Computed values

| compound | space group | system | functional | remark | result |
|---|---|---|---|---|---|
| CaMgGe | P4/nmm | - | r2SCAN with independent particles and G0W0's gap, where absorption reaches 1 per μm | by direct transitions alone, 0.21 eV above the indirect gap | photon energy at which the absorption coefficient reaches 1 μm⁻¹ 0.87 eV |
| Zn4P2Se | I-4m2 | gap: HSE06, wavelength: 589, thickness: 500 | r2SCAN with independent particles and HSE06's gap, where absorption reaches 1 per μm | - | photon energy at which the absorption coefficient reaches 1 μm⁻¹ 1.39 eV |
| LaOBr3 | P21 | - | r2SCAN+rVV10 with independent particles and HSE06's gap, where absorption reaches 1 per μm | 0.43 eV above the gap | photon energy at which the absorption coefficient reaches 1 μm⁻¹ 3.21 eV |
| Hg3BO3 | R-3 | - | r2SCAN with independent particles and HSE06's gap, where absorption reaches 1 per μm | by direct transitions alone, 0.71 eV above the indirect gap | photon energy at which the absorption coefficient reaches 1 μm⁻¹ 2.81 eV |
| tellurium diiodide | C2/m | - | r2SCAN+rVV10 with independent particles and HSE06's gap, where absorption reaches 1 per μm | - | photon energy at which the absorption coefficient reaches 1 μm⁻¹ 1.13 eV |
| TlPb2S2Br | C2/m | gap: own, wavelength: 589, thickness: 500 | r2SCAN+rVV10 with independent particles and r2SCAN+rVV10's gap, where absorption reaches 1 per μm | - | photon energy at which the absorption coefficient reaches 1 μm⁻¹ 1.83 eV |
| hexagonal GST-225 | P-3m1 | - | r2SCAN+D4 with independent particles and r2SCAN+D4's gap, where absorption reaches 1 per μm | - | photon energy at which the absorption coefficient reaches 1 μm⁻¹ 0.46 eV |
| AuSbTe | C2/c | gap: own, wavelength: 589, thickness: 500 | r2SCAN with independent particles and r2SCAN's gap, where absorption reaches 1 per μm | by direct transitions alone, 0.15 eV above the indirect gap | photon energy at which the absorption coefficient reaches 1 μm⁻¹ 0.63 eV |
| Sn3Mo4Te8Cl6 | P312 | - | r2SCAN+rVV10 with independent particles and HSE06's gap, where absorption reaches 1 per μm | by direct transitions alone, 0.20 eV above the indirect gap | photon energy at which the absorption coefficient reaches 1 μm⁻¹ 1.46 eV |
| NaBaAs | P-62m | - | an independent-particle absorption spectrum (r2SCAN, shifted to HSE06's gap) | - | photon energy at which the absorption coefficient reaches 1 μm⁻¹ 1.61 eV; high-frequency dielectric constant ε∞ in the independent-particle approximation 7.82; long-wavelength birefringence in the independent-particle approximation 0.000; n(0) (IPA) 2.80; difference in optical absorption threshold between polarizations 0.26 eV; computed offset of the absorption edge above Eg 0.25 eV |
| Cs2SiTe3 | C2/m | - | r2SCAN+rVV10 with independent particles and r2SCAN+rVV10's gap, where absorption reaches 1 per μm | by direct transitions alone, 0.56 eV above the indirect gap | photon energy at which the absorption coefficient reaches 1 μm⁻¹ 1.90 eV |
| Cs2NaSb | P63/mmc | gap: own, wavelength: 589, thickness: 500 | r2SCAN with independent particles and r2SCAN's gap, where absorption reaches 1 per μm | - | photon energy at which the absorption coefficient reaches 1 μm⁻¹ 1.12 eV |
| SnWO3F2 | P1 | - | r2SCAN with independent particles and HSE06's gap, where absorption reaches 1 per μm | by direct transitions alone, 1.54 eV above the indirect gap | photon energy at which the absorption coefficient reaches 1 μm⁻¹ 3.79 eV |
| ZrOSe | P213 | - | r2SCAN with independent particles and HSE06's gap, where absorption reaches 1 per μm | by direct transitions alone, 0.67 eV above the indirect gap | photon energy at which the absorption coefficient reaches 1 μm⁻¹ 3.62 eV |
| ThHf3O8 | P-42m | - | an independent-particle absorption spectrum (r2SCAN, shifted to HSE06's gap) | by direct transitions alone, 0.67 eV above the indirect gap | photon energy at which the absorption coefficient reaches 1 μm⁻¹ 6.35 eV |
| KNa7Be4I16 | Pm | gap: HSE06, wavelength: 589, thickness: 500 | r2SCAN+rVV10 with independent particles and HSE06's gap, where absorption reaches 1 per μm | - | photon energy at which the absorption coefficient reaches 1 μm⁻¹ 5.16 eV |
| antimony sulfide iodide | C2/m | - | r2SCAN+rVV10 with independent particles and r2SCAN+rVV10's gap, where absorption reaches 1 per μm | by direct transitions alone, 0.22 eV above the indirect gap | photon energy at which the absorption coefficient reaches 1 μm⁻¹ 1.81 eV |
| NaNbTe2 | R3m | gap: HSE06, wavelength: 1064, thickness: 500 | r2SCAN+rVV10 with independent particles and HSE06's gap, where absorption reaches 1 per μm | by direct transitions alone, 0.32 eV above the indirect gap | photon energy at which the absorption coefficient reaches 1 μm⁻¹ 1.19 eV |
| disodium tungstate | C2/c | gap: HSE06, wavelength: 278, thickness: 500 | r2SCAN+rVV10 with independent particles and HSE06's gap, where absorption reaches 1 per μm | by direct transitions alone, 0.03 eV above the indirect gap | photon energy at which the absorption coefficient reaches 1 μm⁻¹ 5.50 eV |
| Cs2SnO2 | P212121 | - | r2SCAN+rVV10 with independent particles and HSE06's gap, where absorption reaches 1 per μm | - | photon energy at which the absorption coefficient reaches 1 μm⁻¹ 2.88 eV |
| CsCu3S2 | P-3m1 | - | r2SCAN with independent particles and HSE06's gap, where absorption reaches 1 per μm | by direct transitions alone, 0.20 eV above the indirect gap | photon energy at which the absorption coefficient reaches 1 μm⁻¹ 2.89 eV |
| As8O11 | P-1 | - | r2SCAN with independent particles and G0W0's gap, where absorption reaches 1 per μm | by direct transitions alone, 0.11 eV above the indirect gap | photon energy at which the absorption coefficient reaches 1 μm⁻¹ 4.63 eV |
| GeS2 | Pmc21 | - | r2SCAN+rVV10 with independent particles and HSE06's gap, where absorption reaches 1 per μm | 0.32 eV above the gap | photon energy at which the absorption coefficient reaches 1 μm⁻¹ 2.79 eV |
| NaSiC2 | P-3m1 | gap: HSE06, wavelength: 589, thickness: 500 | r2SCAN with independent particles and HSE06's gap, where absorption reaches 1 per μm | - | photon energy at which the absorption coefficient reaches 1 μm⁻¹ 1.94 eV |